Simulation summary

formula  space group  functional  energy of mixing from K4Au2PBi and K4Au2PSb in the Amm2 structure [meV/atom]
orthorhombic K8Au4P2BiSb  Imm2  HSE06  0.142